Calculated properties

aqueous species Ni(C$_{2}$H$_{2}$N$_{3}$)(C$_{2}$H$_{3}$N$_{3}$)(H$_{2}$O)$_{4}$⁺, octahedral, triplet, ligand bound by 2 ring N, protonated at ring N; ligand, in any protonation state: 1,2,4-triazole by B3LYP-D4/C-PCM with no outer waters -> O-H bond length of the most positive H 0.971 Å, zero-point energy 553.2 kJ/mol, coordination number of Ni 6
amorphous Ga-Zn oxide (Ga:Zn = 2:1), Ga atom (bonded to 4 O; 2.96 Å from the defect) at interstitial H (charge -1; as H on metal; nearest metals Zn at 1.6 Å, Zn at 1.7 Å, Zn at 2.8 Å, Ga at 3.0 Å and Zn at 3.1 Å) by HSE06 on r2SCAN geometries (remark: such values missed their lab check; a learned potential made the glass; usually not the lowest form at this charge) -> quadrupole coupling C_Q of ⁷¹Ga 13.5 MHz
the reaction CCHNH* → CCHN* + H* on Co/Si-terminated CoSi2(110) by harmonic transition-state theory on r2SCAN+rVV10//rev-vdW-DF2 (remark: the same calculation in rev-vdW-DF2 missed its lab check on barriers) -> log10 of the forward rate constant in s⁻¹ (200 °C) 1.1, log10 of the forward rate constant in s⁻¹ (300 °C) 3.3, log10 of the forward rate constant in s⁻¹ (400 °C) 4.8, log10 of the backward rate constant in s⁻¹ (300 °C, per site at unit coverages) 3.8
β-Si$_{3}$N$_{4}$(0001) with surface densities of 6.0 nm⁻² for NH$_{2}$ and 6.0 nm⁻² for NH, band of the Si-N stretch of NH2 bonded to Si (mixed with the Si-N stretch of NH2 bonded to Hf and Si; 2 modes per cell) at the reacting site before the step N-HfCl2(NH2)* + NH3 → N-HfCl(NH2)2* + HCl (earlier: HfCl4 binds at N-H and loses Cl as HCl, then NH3 replaces the grafted group's Cl with NH2, releasing HCl), 1.5 nm² surface cell by PBEsol (remark: not checked against measurements; less sure, as it couples to atoms that were held) -> infrared intensity (per cell, field normal to the surface) 28 km/mol
α-Al$_{2}$O$_{3}$ in No. 167, hafnium–fluorine defect pair ($\mathrm{Hf_{Al}}$–$\mathrm{F_{O}}$), global-minimum configuration found for each charge state by r2SCAN (remark: not checked against measurements) -> relaxation volume (charge -1, Fermi level at the valence band top) 15.1 Å³, relaxation volume (charge -1, Fermi level at the conduction band bottom) 7.1 Å³
the aqueous oxidation of the Si-Si bond of Si(OH)2-Si on an edge of a ten-atom cage cut from silicon and capped with H, as on a (100) face (a cluster model of silicon) by H2SO5, 3 further explicit waters, etchant at 1 mol/L, its parts already together, multistep oxidation by ωB97M-V/SMD//B3LYP-D4 (remark: this method missed its lab check) -> Gibbs energy of the reactant complex relative to the separated reactants (25 °C) 18.3 kJ/mol, Gibbs energy of the first transition state relative to the separated reactants (Si-O forms and H transfer, 25 °C) 75.9 kJ/mol, Gibbs energy of the intermediate relative to the separated reactants (adduct, 25 °C) 45.3 kJ/mol, Gibbs energy of the second transition state relative to the separated reactants (Si-O forms, Si-Si breaks, O-O breaks and 2 H transfers, 25 °C) 80.0 kJ/mol, Gibbs energy of the product complex relative to the separated reactants (25 °C) -505.7 kJ/mol
XeF$_{2}$ on the aminated (001) surface of monoclinic HfO$_{2}$, carrying 3.8 bridging NH$_{2}$ and 3.8 bridging OH groups per nm², coverage 0.95 per nm², reacted: split into Xe (unbound) and 2 × F (on Hf), 2 Xe-F bonds opened by RPBE-D3//r2SCAN+rVV10 (remark: not checked against measurements; the surface is metastable, as it has a lower form; other products may be lower) -> reactive adsorption energy from the gas (negative if exothermic) -3.04 eV
FeAl in No. 221, under uniaxial tension along [111], all other stress components relaxed by r2SCAN (remark: a lower, probably false magnetic state was set aside; run without spin, though a magnetic state lies lower at the highest stress) -> strain energy (at 1% tensile strain) 1.3 meV/atom, strain energy (at 2.5% tensile strain) 7.9 meV/atom, strain energy (at 5% tensile strain) 29.4 meV/atom, strain energy (at 7.5% tensile strain) 61.3 meV/atom, strain energy (at 10% tensile strain) 100.9 meV/atom, strain energy (at 12.5% tensile strain) 146.0 meV/atom
amorphous In-Ga-Zn oxide (In:Ga:Zn = 3:1:1), O atom (bonded to 2 In and 2 Zn; to 2 In, 1 Ga and 2 Zn without the defect; 2.66 Å from the defect) at an O vacancy (charge +2; the missing O was bonded to 2 In and 2 Zn; nearest metals Zn at 2.2 Å, In at 2.5 Å, Zn at 2.6 Å, In at 2.7 Å and Zn at 3.6 Å) by LAK on r2SCAN geometries (remark: such values missed their lab check; a learned potential made the glass) -> quadrupole coupling C_Q of ¹⁷O -1.67 MHz
the reaction H2* → 2 H* on Ru(10-15) precovered with 2.4 Me-amd per nm², 1.69 nm² cell, Me-amd: N,N'-dimethylacetamidinate by r2SCAN+rVV10//rev-vdW-DF2 (remark: the same calculation in rev-vdW-DF2 missed its lab check on clean surfaces' barriers) -> reverse activation barrier from the separately adsorbed products 1.00 eV
hydroxylated α-cristobalite SiO$_{2}$(101) (single silanols, 4.9 OH/nm²), band of the C-C stretch of CH3 bonded to C (mixed with the C-C stretch of CH2 bonded to C and Si; one mode per cell) at the reacting site after the step O-H* + Si(nPr)(OMe)3 → O-Si(nPr)(OMe)2* + MeOH, 1.6 nm² surface cell by PBEsol (remark: the product may have lower forms) -> mean length of the stretching bonds 1.519 Å
zinc-blende InP in F-43m, In on P's site, charge +2, spin 1, about C3v symmetry, nucleus: P with 4 In at 2.55 to 2.56 Å, 8.15 Å from the atom with the most spin, mean of 3 alike by HSE06 (remark: the ground state is unsure; the isotropic part lacks core polarization) -> isotropic ³¹P hyperfine coupling a 6.98 MHz, axial ³¹P hyperfine coupling b (A∥ = a + 2b) 2.15 MHz
CdTe, sodium–silver defect pair ($\mathrm{Na_{Cd}}$–$\mathrm{Ag_{Cd}}$), charge 0, Cs symmetry, atom: the defect's Na, with 6 Te, 1 Ag and 2 Cd as neighbours by r2SCAN -> single-atom (Einstein) wavenumber (stiffest axis, with all other atoms held) 146 cm-1, single-atom (Einstein) wavenumber (middle axis, with all other atoms held) 140 cm-1, single-atom (Einstein) wavenumber (softest axis, with all other atoms held) 135 cm-1
amorphous In-Ga-Zn oxide (In:Ga:Zn = 2:1:3), O atom (bonded to 1 In, 1 Ga and 2 Zn at 1.86 to 2.18 Å), defect-free, quenched sample 7 by HSE06 on r2SCAN geometries (remark: such values missed their lab check; a learned potential made the glass) -> quadrupole coupling C_Q of ¹⁷O 2.83 MHz
amorphous indium-gallium oxide (2:1 In:Ga), O atom (bonded to 3 In and 1 Ga; 2.87 Å from the defect) at an O vacancy with one H 4.3 Å away (charge -1; as H on metal; the missing O was bonded to 2 In and 1 Ga; the metals nearest to the vacant site are In at 1.8 Å, In at 2.0 Å, In at 2.2 Å, In at 2.3 Å and In at 3.8 Å) by LAK on r2SCAN geometries (remark: such values missed their lab check; a learned potential made the glass; it may ionize in a larger cell; metals trap two of the electrons, and in HSE06 such forms are almost never as stable as charge +1) -> quadrupole coupling C_Q of ¹⁷O 3.71 MHz
Mo3Si in Pm-3n, interstitial C, most stable site, C next to 1 Si and 1 Mo, C taken from CH4 with release of H2 by r2SCAN+rVV10 on rescaled r2SCAN geometries (remark: not checked against measurements) -> solution energy (without zero-point energy) 4.86 eV, solution energy (with zero-point energy from r2SCAN) 4.30 eV
Ta$_{4}$N$_{3}$ in No. 139, diffusion of interstitial fluorine, F pushing N off its site, fastest, nearly isotropic direction, F$_{2}$ pressure 1 bar, treated as dilute with compound formation neglected by r2SCAN+rVV10 + harmonic transition-state theory on rescaled r2SCAN geometries and vibrations (remark: not checked against measurements) -> log10 of the permeability in atoms/(m s) (100 °C) -16.7, log10 of the permeability in atoms/(m s) (400 °C) -1.1, log10 of the permeability in atoms/(m s) (800 °C) 6.1
aqueous Ge-O scission with OH⁻ as the etching species (Ge(OH)$_{3}$-OGe(OH)$_{3}$ cluster for GeO$_{2}$), with 4 extra explicit water molecules and 1 M etchant, via an associative route by ωB97M-V/SMD//B3LYP-D4 (remark: this method missed its lab check; the change with temperature is unreliable) -> Gibbs energy barrier at 80 °C (largest rise from the reactants or any minimum reached first) 36.3 kJ/mol, log10 of the Eyring rate per bond in s⁻¹ (80 °C, 1 mol/L of etchant) 7.5
β-Ga$_{2}$O$_{3}$ (C2/m) with 4.17% V occupancy of the Ga sublattice (N_V = 1.6×10²¹ cm⁻³), neutral dopant in a periodic supercell, site coordinated by 6 O, undoped r2SCAN lattice parameters, C$_{s}$ site symmetry, without SOC by TASK on r2SCAN geometries (remark: not checked against measurements) -> shift of the valence band edge on doping (aligned at the host's cores) -0.014 eV, spectral weight kept by the valence band edge 99 %, share of the valence band edge on V 0.1 %, spin splitting of the valence band edge (minority minus majority) -0.007 eV, shift of the conduction band edge on doping (aligned at the host's cores) 0.117 eV, spectral weight kept by the conduction band edge 97 %
second intermediate in the aqueous cleavage of the Zr-O bond of the ZrO$_{2}$ model cluster Zr(OH)$_{3}$-OZr(OH)$_{3}$ by H$_{2}$O$_{2}$ with no O-O bond scission, 3 further explicit waters, etchant at 1 mol/L, a path on which the metal first binds the new group; at this point: with the bond whole and a new group other than water on the metal by B3LYP-D4/C-PCM -> Zr-O distance (bond to the leaving group) 2.176 Å
Co in No. 225, Br bound to a monovacancy, ferromagnetic, Br coordinated by 12 Co, including the vacancy formation energy, referenced to HBr with H$_{2}$ released by r2SCAN on rescaled RPBE geometries (remark: not checked against measurements; this functional tends to overestimate metals' moments) -> solution energy (without zero-point energy) 4.09 eV, solution energy (with zero-point energy from RPBE) 4.08 eV
amorphous indium gallium zinc oxide with an atomic ratio of In:Ga:Zn = 1:3:2, O atom (bonded to 2 Ga and 2 Zn; 3.43 Å from the defect) at interstitial H (charge -1; as a hydroxyl; nearest metals Zn at 2.4 Å, Ga at 2.4 Å, In at 2.7 Å, Zn at 2.8 Å and Zn at 2.8 Å) by HSE06 on r2SCAN geometries (remark: such values missed their lab check; a learned potential made the glass; metals trap two of the electrons, and in HSE06 such forms are almost never as stable as charge +1; the sign means little, as η is near 1) -> quadrupole coupling C_Q of ¹⁷O 1.88 MHz
free-standing α-PbO$_{2}$-type (Pbcn) TiO$_{2}$(110) slab with 4 cation layers, hkl in the 4.5 × 5.5 × 4.9 Å cell setting, 2 H$_{2}$O/35 Å² adsorbed on each face by r2SCAN+rVV10 (remark: this method missed its lab check) -> surface energy (mean of both faces, relative to the crystal and free H2O at 0 K) -0.1 J/m², energy change from the bare film (per H2O taken up, negative if favorable) -1.582 eV
beta-Ga2O3 in C2/m, Ti on Ga's site next to a vacancy of O, on the Ga site with 6 O neighbours at a mean 2.00 Å and the O site with 4 Ga neighbours at a mean 2.01 Å, net spin 1 μB at charge +2 and 0 μB at charge +1, in a metastable form at charge +1 by HISS (remark: one charge is never the lowest (negative U); it has rearranged away from the named sites; the pair isn't bound at some charges; the host also self-traps holes; such values missed their lab check) -> vertical emission energy if radiative (hole capture at charge +1) 1.87 eV